Crystal, Symmetry, Functional, Remark, Largest atomic spin magnetic moment [Bohr magnetons]
Mo4InS8, F-43m, rev-vdW-DF2, -, 0.193
GeMn2O4, Fd-3m, PBE, not the ground state, 4.087
Be15Zr6Ni8, Fm-3m, PBE, -, 0.000
PbRuO3, Pm-3m, HSEsol, -, 1.087